Computed values

Crystal & Symmetry & System & Theory & Volume per atom [Å^3/atom] \\
\hline
MnHfC & P$\bar{6}$2m & -1.6% equibiaxial strain in (0001) & DFT-PBEsol & 11 \\
Ti$_{2}$N$_{2}$Se & P$\bar{3}$m1 & - & TM & 13 \\